DFT results

* Ca1 Co1 Ge2 Ni1 (P42/mmc): PBEsol transverse speed of sound in a polycrystal 2.920 km/s, elastic Debye temperature 385.2 K